Simulation summary

Within DFT-r2SCAN, Cu3 Mn1 Ni1 Pd4 (space group Fmm2) (at 6 GPa) is found to have a computed band gap of 0.00 eV.
Within DFT (LDA), U2Ni3Al (space group P63/mmc) (+2.4% uniaxial strain along [11-20]) is found to have a computed band gap of 0.00 eV.
Within PBEsol+DMFT, Ir1 Mo1 (space group Pm-3m) is found to have a computed band gap of 0.00 eV. When Ir1 Mo1 (Pmma) is measured, the band gap is 0 eV (a metal, no gap).
As3 N5 (space group C2/c) (on the lattice of P3N5) was studied in revPBE0, where its computed band gap equals 5.10 eV.
Hf1 Pd8 (space group I4/mmm) (+1% uniaxial strain along [001]) was studied in r2SCAN+SOC, where its computed band gap equals 0.00 eV.
Hf1 S1 Te1 (space group R-3m) was studied in optB88-vdW, where its computed band gap equals 0.00 eV.
Al3 Co2 W1 (space group P-4m2) was studied in DFT-HSE06, where its computed band gap equals 0.00 eV.
Within HSE06+D3(BJ), Br1 Eu1 O1 (space group P4/nmm) (+2.4% uniaxial strain along [001]) (remark: doubtful) is found to have a computed band gap of 2.25 eV.
Au4 Mn1 S4 (space group I-42m) was studied in DFT-HSE06, where its computed band gap equals 0.00 eV.
Cd1 Hg3 Te4 (space group I-42m) (+2% biaxial strain in the (100) plane, other dimensions held) was studied in DFT-PBEsol, where its computed band gap equals 0.00 eV.
Cu2 Se3 Si1 (space group Cc) was studied in DFT-HSE06, where its computed band gap equals 1.42 eV.
Within M06-HF, Al1 Cs1 S2 (space group Immm) (at 8 GPa) is found to have a computed band gap of 8.40 eV.
Within PBEsol+DMFT, Au2 V1 (space group Cmcm) (-1% biaxial strain in the (001) plane) is found to have a computed band gap of 0.00 eV.
C1 Si4 (space group I4_1/amd) was studied in DFT-HSE06, where its computed band gap equals 0.00 eV. Measurements on Si0.8C0.2 (alloy, amorphous) find a band gap of 2.0 eV (film, plasma-deposited from SiH4 and C2H4).
Within DFT-HSE06, Ag1 Pd1 Zr1 (space group I4mm) is found to have a computed band gap of 0.00 eV.
Ag1 In8 (space group I4/mmm) (at 2 GPa) was studied in SCAN, where its computed band gap equals 0.00 eV.
Within DFT-HSE06, K2GeI6 (space group I4/m) is found to have a computed band gap of 0.88 eV.
Within PBEsol+SOC, V2W2Mo3 (space group C2/m) is found to have a computed band gap of 0.00 eV.
Within DFT-HSE06, B5 N1 P1 Sb3 (space group Cm) is found to have a computed band gap of 0.00 eV.
Within DD-PBE0, Ag3 Cs2 Fr1 Sb2 (space group R-3m) is found to have a computed band gap of 1.80 eV.
Within DFT (LDA), W4S2Te3Se3 (space group Pm) is found to have a computed band gap of 0.56 eV.
Cr1 F6 Tl1 (space group R-3) (-0.75% biaxial strain in the (0001) plane) was studied in SOGGA11-X, where its computed band gap equals 6.12 eV.
Ge1 La2 Mg6 Si1 (space group Amm2) was studied in HISS, where its computed band gap equals 0.00 eV.
Within GW (G0W0@r2SCAN), antiperovskite Ca3SnO (space group Pm-3m) (+0.75% biaxial strain in the (110) plane) is found to have a computed band gap of 0.78 eV.
Within DFT-HSE06, Ba1 La5 Te8 (space group I-4) is found to have a computed band gap of 0.00 eV.
Li1 O3 U1 (space group R-3c) was studied in r2SCANh, where its computed band gap equals 2.63 eV.
Nb1 O12 Sn2 Ta3 (space group P1) was studied in HSE12s, where its computed band gap equals 2.82 eV.
F6 Ni1 Pd1 (space group R-3) (spins parallel) was studied in AM05, where its computed band gap equals 0.54 eV.
Within revTPSS, Zr2Cu3AgGe4 (space group C222) is found to have a computed band gap of 0.00 eV.
Within r2SCAN-L, Al3 Ir1 Ta2 (space group P6_3/mmc) is found to have a computed band gap of 0.00 eV.
CdGeMg2O4 (space group Pmm2) (on the lattice of CdSnMg2O4) was studied in DFT-HSE06, where its computed band gap equals 1.09 eV.
Cl6 Na2 Os1 (space group R-3) (-1% biaxial strain in the (0001) plane) was studied in DFT-HSE06 (remark: doubtful), where its computed band gap equals 1.47 eV.